Simulation summary

Calculations on Ru (P63/mmc) (in shear on (11-22) along [11-2-3], other stresses relaxed) with DFT-r2SCAN yield a length of the most stretched Ru–Ru bond at 0% shear strain of 2.704 Å, a length of the most stretched Ru–Ru bond at 1.4% shear strain of 2.722 Å, a length of the most stretched Ru–Ru bond at 3.5% shear strain of 2.752 Å, a length of the most stretched Ru–Ru bond at 7% shear strain of 2.806 Å, a length of the most stretched Ru–Ru bond at 10.5% shear strain of 2.866 Å and a length of the most stretched Ru–Ru bond at 14% shear strain of 2.933 Å.
Calculations on AlRu (Pm-3m) (in uniaxial strain normal to (100), lateral lattice held) with DFT-r2SCAN (remark: run without spin, though a magnetic state lies lower at the highest stress) yield a spacing of the Ru-Ru neighbours stretched most by the load at 0% strain in tension of 2.981 Å, a spacing of the Ru-Ru neighbours stretched most by the load at 1.2% strain in tension of 3.017 Å, a spacing of the Ru-Ru neighbours stretched most by the load at 3% strain in tension of 3.070 Å, a spacing of the Ru-Ru neighbours stretched most by the load at 6% strain in tension of 3.160 Å, a spacing of the Ru-Ru neighbours stretched most by the load at 9% strain in tension of 3.249 Å and a spacing of the Ru-Ru neighbours stretched most by the load at 12% strain in tension of 3.339 Å.